DFT results

hybrid DFT (HSE06) run on Ga_Si close to the SiO₂–Si₃N₄ interface, layer: amorphous SiO₂, distance from interface 2: 1.1 Å, bonded atoms: 1 N + 3 O (remark: one site in one model; this method missed its lab check) finished: transition level above valence band of amorphous Si3N4 (0/-1) = 0.12 eV, transition level below conduction band of amorphous Si3N4 (0/-1) = 4.32 eV, transition level above valence band of amorphous SiO2 (0/-1) = 2.46 eV, transition level below conduction band of amorphous SiO2 (0/-1) = 5.02 eV